Ru [P6₃/mmc], freestanding 0.64-nm-thick (0001)-oriented thin film, slab of 3 atomic layers, ordered Cl adlayer (7.9 atoms/nm²) on the top surface / r2SCAN meta-GGA / adsorption height of Cl relative to the highest film atom 1.97 Å / shortest Cl(ads)–Ru interatomic distance 2.40 Å / shortest distance from adsorbed Cl to Cl 2.71 Å